Simulation summary

r2SCAN run on amorphous In-Ga-Zn oxide (In:Ga:Zn = 1:4:1), Ga atom (neighbours O at 1.82, 1.84, 1.84 and 1.84 Å; nearest metal In at 2.97 Å; 4.52 Å from the defect) at an O vacancy (charge +1; the missing O was bonded to 2 Ga and 1 Zn; nearest metals Ga at 1.7 Å, Zn at 1.7 Å, Ga at 2.9 Å, Ga at 3.1 Å and Ga at 3.3 Å) (remark: a learned potential made the glass; this form is never the stable one in HSE06) finished: s-orbital spin population in the atom's PAW sphere = 0.003 electrons, on-site p spin magnetisation within the PAW radius = 0.003 electrons, spin-up minus spin-down d occupation in the atom's PAW sphere = 0.001 electrons
ωB97M-V/SMD//B3LYP-D4 run on GeH2(GeH3)-GeH3 + HF reaction in water (Ge-Ge cleavage, Ge cluster model), 1 extra explicit H2O, 1 M etchant, direct path, no adduct (remark: this method missed its lab check; the change with temperature is unreliable; ωB97M-V's barriers for Ge and SiGe are far above those from measured etch rates) finished: maximum Gibbs energy rise from the reactants or any minimum to a later transition state at 80 °C = 208.2 kJ mol⁻¹, base-10 logarithm of the per-bond Eyring rate in s⁻¹ at 80 °C and an etchant concentration of 1 mol L⁻¹ = -17.9
r2SCAN run on F diffusion along the coherent interface of W(001) with TiN(001), surface cell ratio 1:1, misorientation 0°, ε1 = 5.9% and ε2 = 5.9% in TiN (remark: this method missed its lab check; an idealized interface; metastable, as the host can rebuild around the defect) finished: segregation energy referenced to the solute's lowest-energy site in bulk W (negative values favor segregation) = -2.11 eV
LAK on r2SCAN geometries run on amorphous In-Ga oxide (In:Ga = 1:2), O atom (bonded to 1 In and 3 Ga; 3.92 Å from the defect) at an O vacancy (charge +2; the missing O was bonded to 1 In and 2 Ga; nearest metals Ga at 1.7 Å, Ga at 2.0 Å, In at 2.5 Å, Ga at 3.0 Å and Ga at 3.0 Å) (remark: such values missed their lab check; a learned potential made the glass) finished: nuclear quadrupole coupling constant C_Q of ¹⁷O = -1.73 MHz
r2SCAN+rVV10 on rescaled r2SCAN geometries run on Nb4N3 (space group I4/mmm, No. 139), diffusion of interstitial B, along the migration path, B displaces a host N atom and occupies its site (remark: not checked against measurements; a lower path may have been missed) finished: migration energy Em within the (001) plane excluding ZPE = 4.48 eV, energy barrier to diffusion parallel to the (001) plane with zero-point vibrational energy from r2SCAN = 4.45 eV
DD-RSH-CAM run on silicon carbodiimide nitride (Si2CN4) (space group Aea2, No. 41), point defect H(N), at the 8b Wyckoff position with 1 C nearest neighbours, average distance 1.21 Å (remark: a charge may not be stable; the carriers may be the host's own) finished: minimum stable charge state = -4 e
RPBE//r2SCAN+rVV10 run on Br-exchanged Ge(110):H (one H per top Ge atom) with 8.8 H per nm² converted to Br, removal of one surface atom as GeBr(g), A = 1.36 nm² per surface cell (remark: not checked against measurements; a rebuilt layer, which a real surface needn't reach; an upper bound) finished: E_rem, lowest value among the sites found, any ligands sourced from the surface = 2.39 eV
rev-vdW-DF2 run on pristine Ir(111), band of the symmetric Ir-Si stretch of SiH bonded to three Ir (one mode per cell) at the reacting site after the step SiH3* → SiH2* + H* (earlier: SiH4 dissociates at its bond to H), A_cell = 1.0 nm² (remark: one H had left the Si atom beforehand, which the equation doesn't show; the product may have lower forms) finished: average bond length for the stretching mode = 2.330 Å
transition-state theory with Eckart tunneling on PBE0-D3(BJ)//ωB97X-D3(BJ) run on gas-phase ligand exchange Ir(hfac)(CO)2 + SiH2Cl2 → IrCl(CO)2 + SiH2ClOC(CF3)(CHC(CF3)(O)), hfac: hexafluoroacetylacetonate (remark: not checked against measurements) finished: log10 of the high-pressure-limit rate constant (cm³ molecule⁻¹ s⁻¹) at 100 °C = -29.3, log10 of the high-pressure-limit rate constant (cm³ molecule⁻¹ s⁻¹) at 200 °C = -26.4, log10 of the high-pressure-limit rate constant (cm³ molecule⁻¹ s⁻¹) at 300 °C = -24.5, log10 of the high-pressure-limit rate constant (cm³ molecule⁻¹ s⁻¹) at 400 °C = -23.2
r2SCAN+rVV10 with HSE06 band edges run on B1 lead sulfide, point defect N(i) (remark: a lower state may be missing; spin-orbit coupling matters here, and is left out; this method missed its lab check) finished: (0/-) charge transition level above the VBM = 0.04 eV, (0/-) charge transition level below the CBM = 0.77 eV
PBEsol run on Mg monomer on Mo(211) (remark: the same calculation in r2SCAN+rVV10 missed its lab check on metal adatoms) finished: energy of adsorption from the free atom (negative for stable adsorption) = -2.569 eV
HSE06 run on magnesium oxide (MgO) (space group Fm-3m, No. 225), point defect Hf(Mg), charge 0, spin 1, about C2h symmetry, nucleus: Mg with 6 O at 2.07 to 2.11 Å, 3.05 Å from the atom with the most spin, mean of 2 alike (remark: the isotropic part lacks core polarization) finished: smallest-magnitude principal value of the ²⁵Mg hyperfine tensor = -2.40 MHz, intermediate-magnitude principal value of the ²⁵Mg hyperfine tensor = -2.44 MHz, largest-magnitude principal value of the ²⁵Mg hyperfine tensor = -2.73 MHz
binary-encounter-Bethe (BEB) theory on G0W0 levels//ωB97X-D3(BJ) run on gaseous ZrCpH3, name: (cyclopentadienyl)trihydridozirconium (remark: not checked against measurements) finished: total electron impact ionisation cross-section at 70 eV = 18.2 Å², total electron impact ionisation cross-section at 100 eV = 17.4 Å², total electron impact ionisation cross-section at 200 eV = 13.5 Å², total electron impact ionisation cross-section at 500 eV = 7.79 Å², total electron impact ionisation cross-section at 1000 eV = 4.70 Å²
HSE06 run on zirconium silicate (ZrSiO4) (space group I4_1/amd, No. 141), point defect B(O) (remark: the carriers may be the host's own; a charge may not be stable; a further charge may be stable) finished: minimum stable charge state = -3 e
r2SCAN+rVV10 run on glassy AlOF, ligand transfer F* + SiHCl(CH3)2 → H* + SiFCl(CH3)2, which hands H to a top Al atom (originally bonded to 4 F and 2 O), A = 1.39 nm² per surface cell (remark: this method missed its lab check on barriers; a lower path may exist; includes a rearrangement after desorption; one site of one small amorphous model; the barrier may be largely the molecule's release from another site; the starting site has a lower form) finished: effective activation energy Ea,eff (largest uphill climb from any state to a later one, desorption included) = 1.80 eV
rev-vdW-DF2 run on atomic P on the FM Ni(100) surface, phosphorus coverage of 1.8 nm⁻², most stable position (remark: this method missed its lab check on pure metals) finished: binding energy of P to the surface with respect to gaseous PH3 minus 3/2 H2 (negative when exothermic) = -2.48 eV
r2SCAN + harmonic transition-state theory run on near-interfacial V_O in model 2 of an amorphous HfO2/SiO2 bilayer, both layers amorphous, 1.2 Å into the amorphous SiO2 from interface 1, total charge 0, reaction: Si-Si + H2 → Si-H + H-Si (remark: one path at one site in one model; an end point may not be fully relaxed; may include a change elsewhere in the stack; only H's modes are counted; no tunnelling; not checked against measurements) finished: kH/kD for the forward reaction at 125 °C = 1.5, kH/kD for the forward reaction at 400 °C = 1.8
RPBE//r2SCAN+rVV10 run on H-terminated Si(100)-(2×1) with one H per dimer atom, reaction Si-H* + Al(acac)3 → Si-Al(acac)2* + Hacac (ligand exchange on a hydrogen-ended surface), lateral cell size 1.18 nm² (remark: not checked against measurements; crowded by its periodic images; includes a rearrangement after desorption) finished: maximum rise in energy from any state to a later one on the full reaction and desorption profile = 3.30 eV
r2SCAN run on an O vacancy near the interface of amorphous La2O3 on amorphous SiO2, 6.1 Å into the amorphous La2O3 from interface 1, total charge 0, reaction: among the atoms of the O vacancy + H2, a step that breaks La-O, La-O, La-O, La-H, La-H, La-H and La-O and forms La-O, La-O, La-H, La-O, La-H, La-O and La-H (remark: one path at one site in one model; a more direct path may be much lower; a lower spin state wasn't relaxed; only H's modes are counted; not checked against measurements) finished: ΔZPE of the forward barrier for H = 0.101 eV, zero-point energy of the transition state minus that of the reactant state, with deuterium = 0.071 eV, zero-point contribution to the barrier of the back reaction with hydrogen = 0.084 eV, ZPVE correction to the reverse reaction barrier with D = 0.060 eV, ZPE correction to ΔE_rxn with ordinary hydrogen (protium) = 0.017 eV, reaction-energy shift from zero-point motion for ²H = 0.012 eV
HSE06 on r2SCAN geometries run on amorphous mixed oxide of indium, gallium and zinc in the atomic proportions 5:1:3, O atom (bonded to 2 In and 1 Ga; 2.45 Å from the defect) at an O vacancy holding two H (charge 0; as two H on metals; the missing O was bonded to 2 In, 1 Ga and 1 Zn; nearest metals Zn at 2.1 Å, Ga at 2.1 Å, In at 2.2 Å, In at 2.3 Å and In at 3.4 Å) (remark: such values missed their lab check; a learned potential made the glass) finished: nuclear quadrupole coupling constant C_Q of ¹⁷O = 4.82 MHz
PBEsol on r2SCAN geometries run on zinc interstitial in amorphous Ni55W45, seeded in the largest open-volume sites and relaxed, site-averaged (remark: not checked against measurements; a learned potential made the glass) finished: solution energy relative to bulk Zn = -0.11 eV
PBEsol run on cubic yttrium oxide (space group Ia-3, No. 206), point defect Pt(i), minimum-energy geometry along the jump path (remark: a rival form or path lies close; not checked against measurements) finished: P_min (q = +2, EF at VBM), lowest principal value of the elastic dipole tensor Pij (P > 0 for expansion) = 3.8 eV, intermediate principal value of the elastic dipole tensor (positive = expansive) for charge state +2, Fermi level at the VBM = 9.3 eV, P_max(q = +2, EF = E_VBM), largest eigenvalue of the elastic dipole tensor (positive = expansion) = 24.8 eV
RPBE on rescaled r2SCAN geometries run on ditungsten nitride (W2N) (space group I4_1/amd, No. 141), freestanding 0.46-nm-diameter nanowire oriented along the [100] direction, W4N2 per period, 6 atoms in total (remark: not checked against measurements; run without spin, though it may be magnetic) finished: per-atom excess energy E_exc vs. bulk (0 K) = 1.470 eV per atom, effective surface energy γ_eff at 0 K (excess energy per nominal area) = 2.22 J m⁻²
r2SCAN with half a core hole run on amorphous mixed oxide of indium, gallium and zinc in the atomic proportions 3:2:1, O atom (of a hydroxyl; neighbours Ga at 1.86 Å (which has 4 O), In at 2.19 Å (6 O); H at 0.995 Å; 1.0 Å from the defect) at interstitial H (charge +1; as a hydroxyl; nearest metals Ga at 2.5 Å, In at 2.7 Å, Zn at 2.8 Å, Ga at 3.1 Å and In at 3.1 Å) (remark: such values missed their lab check; a learned potential made the glass; includes a lasting rearrangement of the glass) finished: chemical shift of the O K absorption edge onset vs. the same atom with the defect absent = 2.24 eV, O K-edge absorption centroid shift relative to the same atom without the defect = 1.83 eV